DFT results

* interphase-boundary diffusion of N along coincidence-matched Cu(111)/O-terminated α-quartz SiO2(0001), coincidence-site match of 4:1 surface cells, θ = 0°, SiO2 strain 2.8%, 2.8%: r2SCAN (remark: this method missed its lab check; an idealized interface) energy of N in the substitutional position above its ground-state configuration there 0.00 eV
* N diffusion along the Σ3 (110) twist grain boundary in bcc Mo: r2SCAN (remark: this method missed its lab check) energy of N in the substitutional position above its ground-state configuration there 1.73 eV, excess energy of N on an interstitial site over the most favorable N configuration there 0.00 eV